Simulation summary

According to r2SCAN, Ag6Zn5In [Cmmm] has an avg. Bader charge (Ag) of -0.29 e, an avg. Bader charge (Zn) of 0.28 e and an avg. Bader charge (In) of 0.34 e. At the HSE06 level, Ta2VTe2Se4 [P3m1] shows a calculated band gap of 0.00 eV. At the r²SCAN+rVV10 shifted to the HSE06 gap level, Sr5Sn2Te2 [Cmce] shows a calculated excess of the optical onset over the energy gap of 0.02 eV, an absorption threshold for vertical transitions at α = 10 μm⁻¹ of 1.98 eV, an α$_{direct}$ at λ = 589 nm of 29 per μm and a theoretical maximum power conversion efficiency of a 0.5 μm thick solar cell from direct absorption of 32.6 %. At the r2SCAN level, MgTiPd$_{4}$Zn$_{2}$ [P4/mmm, no. 123] shows a ρ × λ (worst axis) of 20.7 ×10⁻¹⁶ Ω m².